{"compound": "GaN (gallium nitride)", "space_group": "Pm-3n", "system": "(221)-oriented surface", "method": "r2SCAN meta-GGA", "γ_surf [J/m^2]": 1.3}
{"compound": "RhCdBi", "space_group": "F-43m", "method": "Meep, on r2SCAN+rVV10", "wire-grid polarizer extinction ratio at 248 nm [dB]": 24.4, "wire-grid polarizer transmittance at 248 nm [%]": 44}
{"compound": "Cu2ZnBr4", "space_group": "I-42m", "method": "r2SCAN+rVV10", "net magnetic moment μ [μ_B/atom]": 0.0}
{"compound": "GeBrF", "space_group": "Pna21", "method": "r2SCAN meta-GGA", "bulk elastic modulus [GPa]": 9}